First-principles data

Compound, Space group, Case, Theory, Remark, Result
orthorhombic PZO, -, P in an interstitial position, r2SCAN with HSE06 band edges, a lower state may be missing; a further charge may be stable, maximum stable charge state 5 e; lowest charge state that is stable -3 e
baddeleyite (zirconium dioxide), -, "Y-Si pair (Y_Zr–Si_Zr), charge -1, C1 symmetry, local vibrational mode: the 2nd highest of 3", HSE06 at r2SCAN's lattice, "its lab check passed, but had no case like this", vibrational frequency in the harmonic approximation 917 cm^-1
"surface reaction RhCl3* → RhCl2* + Cl* over MnP-structured RhSi(011), Si-terminated, axes b < a < c, with a preadsorbed Rh density of 20.2 per nm²", -, A = 1.58 nm², rev-vdW-DF2, this method missed its lab check on clean surfaces' barriers; the saddle is mainly another motion than the bond's breaking, transition-state energy relative to the gas-phase reactant -6.02 eV
oxygen vacancy in amorphous gallium–zinc oxide (Ga:Zn atomic ratio 1:1), -, site mean, r2SCAN + transition-state theory, a learned potential made the glass; not checked against measurements, "log10 vacancy hopping rate [s⁻¹], lowest-E_a jump, charge +2, 100 °C 2.4"
GaAs (gallium arsenide), -, "N in an interstitial position, charge 0, C2v symmetry, local vibrational mode: the highest of 3, mainly a stretch of As-N", PBEsol at r2SCAN's lattice, -, harmonic frequency calculated in the 64-atom host supercell with one k-point 746 cm^-1
heavily Ga-doped Si3Ge (P-4m2) with 1.56% substitution on the Ge sublattice (1.9×10²⁰ cm⁻³), -, "ordered alloy supercell, periodic charge-neutral doping, pristine r2SCAN lattice constants, SOC not included", r2SCAN, not checked against measurements, E_c(0.33 of Γ→Z) − E_CBM in the undoped host 0.189 eV; doping-induced change in the separation from the CB minimum of the conduction valley at 0.33 along Γ→Z -0.003 eV
"In-substituted GaN in the layered hexagonal phase, kept flat, with In at 16.7% cation-site occupancy", -, "ε_xx = ε_yy = +2% referred to the wurtzite phase's (0001) plane, one SQS realization, Ga40In8N48", PBEsol, not checked against measurements, energy above the wurtzite film 438.1 meV per formula unit
4H-silicon carbide, "P63mc, #186", "N-Ga pair (N_C–Ga_Si), global-minimum configuration found for each charge state", HSE06, not checked against measurements, "ΔE^f (q = 0, hydrostatic, ΔV/V_0 = -1.5%) 33 meV; ΔE^f (q = 0, hydrostatic, ΔV/V_0 = +1.5%) -33 meV; strain-induced shift in formation energy under -2% in-plane biaxial strain on (001), charge state q = 0 72 meV; strain-induced shift in formation energy under +2% in-plane biaxial strain on (001), charge state q = 0 -78 meV; formation energy relative to the unstrained crystal at -1% strain under [100] uniaxial stress, defect charge 0 14 meV; formation energy relative to the unstrained crystal at +1% strain under [100] uniaxial stress, defect charge 0 -16 meV"
"Mg+Si co-substituted rocksalt Al0.75Sc0.25N (cation-site fractions: 8.33% Mg, 8.33% Si)", -, "cell and ions relaxed to zero stress, single Al28Sc12Si4Mg4N48 SQS cell", r2SCAN+rVV10, not checked against measurements, lattice parameter a 4.178 Å
non-crystalline In–Ga–Zn oxide with [In]:[Ga]:[Zn] = 3:1:2, -, "In atom (bonded to 6 O; 3.96 Å from the defect) at interstitial H (charge +1; as a hydroxyl; nearest metals In at 2.5 Å, Ga at 2.5 Å, In at 2.6 Å, In at 2.7 Å and Zn at 2.8 Å)", r2SCAN, "such values missed their lab check, which had only other elements; a learned potential made the glass", nuclear quadrupole interaction constant C_Q(¹¹⁵In) -265 MHz; EFG asymmetry parameter η 0.46
non-crystalline In–Ga–Zn oxide with [In]:[Ga]:[Zn] = 10:1:1, -, "O atom (bonded to 3 In; 3.11 Å from the defect) at an O vacancy holding one H (charge -1; as H on metal; the missing O was bonded to 4 In; nearest metals In at 2.0 Å, In at 2.0 Å, In at 2.5 Å, In at 2.5 Å and Zn at 3.4 Å)", HSE06 on r2SCAN geometries, "such values missed their lab check; a learned potential made the glass; it may ionize in a larger cell; metals trap two of the electrons, and in HSE06 such forms are almost never as stable as charge +1", ¹⁷O C_Q 4.16 MHz
reconstructed amorphous Al2O3 with F, -, "one impact of a neutral 15 eV Ar atom, normal incidence, aimed 0.1 Å from the highest Al atom, on a line passing 0.84 Å from an F 1.3 Å above the top and 0.10 Å from an Al at the top, slab at 0 K, depths below the host's highest atom, negative above it", r2SCAN molecular dynamics, "one trajectory, not a mean; a learned potential made the glass", projectile depth at 1.3 fs -4.46 Å; projectile depth at 8.9 fs -3.81 Å; projectile depth at 16.7 fs -3.16 Å; projectile depth at 23.5 fs -2.66 Å; projectile depth at 25.5 fs -2.53 Å; projectile depth at 37.2 fs -1.96 Å
fluorinated bixbyite In2O3(111) with 3.4 F/nm², -, "ligand transfer F* + SiBr4 → Br* + SiFBr3, which hands Br to a top In atom (originally bonded to 3 O and 3 F), cell area 1.78 nm²", r2SCAN+rVV10, not checked against measurements, "energy of the separated products relative to the separated reactants -1.12 eV; final-state energy before desorption, relative to the separated reactants -1.71 eV; ΔE_des of the gaseous product 0.59 eV"
polar orthorhombic (Pca21) HfO2 with Ce on 12.5% of the cation sites, -, "(001) film at -2% biaxial strain, one quasi-random Hf28Ce4O64 cell", r2SCAN, not checked against measurements, "tr(ε^S)/3 (static, relative) 22.6; static dielectric constant normal to the film at fixed strain 24.5; ε_∞ (mean) 5.02; ε_11^S (static, a = long axis) 19.9; b-axis static k value at fixed strain 23.3; static dielectric constant parallel to the polarization axis c at constant strain 24.5"
Pb-doped Σ9 (114)[1-10] symmetric tilt grain boundary in bcc Mo, -, area per solute atom of 0.84 nm², r2SCAN, only its sign was checked against measurements, "Rice-Wang change in work of separation per solute atom, solute at its most stable site on either fracture surface (negative if embrittling) -2.29 eV; areal change in separation energy caused by the solute, for the most favorable site on either fracture surface -0.44 J/m2"
Si (silicon), "Fd-3m, #227", "helium interstitial at the 90° Shockley partial, Burgers vector 1/6⟨112⟩, line along ⟨110⟩, glide plane (111), core structure: glide set, with the single-period reconstruction, one defect per 15.4 Å of line", r2SCAN, "this method missed its lab check; the clean core has a lower form, which was corrected for", "defect–dislocation binding energy at E_F = E_V + 0.08 eV, positive for attraction 0.39 eV; defect–dislocation binding energy at E_F = E_V + 0.59 eV, positive for attraction 0.39 eV"
AlNTi2, "P63/mmc, #194", Cd interstitial migration, r2SCAN, -, Cd magnetic moment at the saddle point 0 μ_B; relaxation volume at the saddle point 18.0 Å3; shortest Cd-Al interatomic distance at the saddle point 2.35 Å; shortest Cd-Ti interatomic distance at the saddle point 2.74 Å
Rh(hfac)(CO)2 adsorbed on Rh(211) precovered with 10.1 H per nm², -, "1.78 nm² cell, hfac: hexafluoroacetylacetonate", rev-vdW-DF2, this method missed its lab check on clean surfaces, adsorption energy E_ads (negative = bound) -2.95 eV
"a 2-atom Bi cluster on θ-TaN(0001), with a full layer of NH in the places of the next N", -, "lowest form found, unreacted with the surface", RPBE, the same calculation in r2SCAN+rVV10 missed its lab check; the intact adatom is only metastable; an idealized termination, binding energy per atom relative to isolated adatoms (positive = bound) 1.19 eV; E_detach (one atom to an isolated adatom) 2.38 eV
"hydroxylated monoclinic HfO2(001), with 7.6 bridging OH per nm²", -, "surface Hf atom (bonded to 6 O, and to O of the adsorbate; 1.1 Å below the adsorbate-free surface's top heavy atom) beside intact adsorbed HCOOH, coverage 0.95 per nm²", r2SCAN ΔSCF on r2SCAN+rVV10 geometries, "its lab check passed, but had no case like this; at best metastable, as a reacted form is lower; less sure for a transition metal in a compound", hafnium 4f7/2 core-electron binding energy shift (ΔCEBE) from the same level in the substrate 0.10 eV; Hf 4f7/2 initial-state shift vs. the substrate line -0.11 eV; final-state contribution to the Hf 4f7/2 core-level shift relative to the substrate peak 0.21 eV
bare Pd(111), -, "C atom (bonded to 2 H, C and S) of intact adsorbed EtSH, coverage 0.95 per nm²", r2SCAN ΔSCF on r2SCAN+rVV10 geometries, "its lab check passed, but had no case like this", C 1s core-level binding energy relative to E_F (calibrated against one experimental peak) 284.98 eV
reaction dmap* → CH3N(CH3)CH2C(CH3)O* + H* on Al/Ni-terminated NiAl(110) precovered with 2.4 dmap per nm², -, "1.64 nm² cell, dmap: 1-dimethylamino-2-propoxide", optB88-vdW//rev-vdW-DF2, "the same calculation in rev-vdW-DF2 missed its lab check on clean surfaces' barriers; the layer rearranges into a lower form than its reference; the layer has a lower arrangement that the search missed; the layer rearranges into a higher form than its reference, and a lower one may exist", activation energy of the reverse reaction from the separately adsorbed products 0.51 eV
amorphous phosphosilicate with a 1:8 phosphorus-to-silicon atom ratio (represented by Si32P4O74), -, "reaction P-O + H2S → P-SH + H-O of one molecule with one P-O bond, scissile P–O bond of 1.59 Å, picked for low TS and product energy, attacked P bound to 4 O, leaving O bound to 1 P and 1 Si at an angle of 136° to the bond", PBE0-D3(BJ) on r2SCAN+rVV10 geometries, not checked against measurements; the glass is a bond-switching model, encounter complex energy relative to the infinitely separated molecule and glass -0.35 eV
gaseous WOCl4(OH2), -, name: aquatetrachlorooxotungsten, binary-encounter-Bethe (BEB) theory on G0W0 levels//ωB97X-D3(BJ), not checked against measurements, total EI cross section (12 eV) 0.281 Å²; total EI cross section (15 eV) 2.76 Å²; total EI cross section (20 eV) 8.00 Å²; total EI cross section (30 eV) 15.0 Å²; total EI cross section (50 eV) 20.8 Å²; total EI cross section (70 eV) 22.0 Å²
gas-phase dissociation NbF5(PMe3) → NbF5 + PMe3, -, -, ωB97M-V//ωB97X-D3(BJ), not checked against measurements, BDE(0 K) 1.13 eV
V_O near the a-SiO2/β-Ga2O3(010) interface, -, "2-coordinated site (all Si) in amorphous SiO2, 4.3 Å away from interface 1", HISS, one site in one model; a metastable level in HSE06; the same calculation in HSE06 missed its lab check, charge transition level (CTL) +1/0 with the β-Ga2O3 VBM set to zero 1.93 eV
"indium gallium oxide (amorphous, 1 In per 2 Ga)", -, "Ga atom (bonded to 5 O; 3.80 Å from the defect) at interstitial H (charge +1; as a hydroxyl; nearest metals Ga at 2.5 Å, In at 2.9 Å, In at 2.9 Å, Ga at 3.0 Å and Ga at 3.2 Å)", LAK on r2SCAN geometries, such values missed their lab check; a learned potential made the glass; the structure isn't a minimum in HSE06, ⁷¹Ga quadrupole coupling constant (C_Q) 11.9 MHz
interstitial H near the interface of Al2O3 on In0.5Ga0.5As(110), -, "0.3 Å into the amorphous Al2O3 from interface 2, the lower (110) face of In0.5Ga0.5As against Al2O3, bonded to 1 As at charge +1, bonded to 1 As at charge -1, Fermi level at the VBM of In0.5Ga0.5As, against H2 molecules", r2SCAN, one site in one model; includes a wider rearrangement of the stack; not checked against measurements, defect formation energy in charge state -1 0.96 eV
gas-phase dissociative electron attachment e⁻ + CrCp(OH) → CrCp⁻ + OH, -, -, r2SCAN-D4//ωB97X-D3(BJ), not checked against measurements, thermochemical onset at 0 K 3.39 eV
α-AlF3(11-20), -, "reaction AlBr2* + F* + SiBr4(g) → AlBr3* + SiFBr3(g) at a top Al atom (originally bonded to 5 F), 1.39 nm² cell", ωB97M-V//r2SCAN+rVV10, not checked against measurements; a state may be metastable, ligand-uptake reaction energy 0.04 eV
RhAl (rhodium aluminide), "Pm-3m, #221", "vacancy-mediated K diffusion, substitutional on the Rh site, paired with V_Rh", r2SCAN, not checked against measurements; may not be converged with the cell's size, solute–vacancy binding energy (positive = attractive) 0.23 eV
HfB2 (hafnium diboride), "P6/mmm, #191", "substitutional Fe on the B site, Δμ_i ≤ 0 and vacancy E_f ≥ 0 as the only bounds on the rich limits, no limits from other compounds", PBEsol on r2SCAN geometries, not checked against measurements; may not be converged with the cell's size, dissolution energy of Fe from bulk Fe (Hf-rich) 2.39 eV; dissolution energy of Fe from bulk Fe (B-rich) 4.01 eV